First-principles data

crystal & space group & case & method & remark & formation energy [eV] \\
\hline
WMo11 & Immm & neutral Mo vacancy (site 5 of 5), 24-atom cell, W-rich & HSE06 & doubtful: it includes the strain energy of another functional's geometry & 4.0 \\
Ca$_2$HfIr$_3$ & P6$_3$/mmc & neutral Hf antisite on the Ir site, 36-atom cell, chemical potentials of the pure elements & HSE06 & doubtful: it includes the strain energy of another functional's geometry & 1.8 \\